Calculated properties

r2SCAN gives Sb segregated to the coincidence interface between Mo(110) and Ru(0001) (most stable site, 1 solute atom per 1.05 nm² of interface area, commensurate at 15:16 surface cells, rotation 24.7°, ε(Ru) = 3% and 0.9%) (remark: an idealized interface, with no sites tried inside the Ru) a shortest Sb-Ru distance from the solute of 2.54 Å, a shortest Sb-Mo distance from the solute of 2.72 Å, a net atomic charge of the Sb solute (Bader) of -0.30 e and a Voronoi cell volume of the Sb solute of 16.9 Å^3.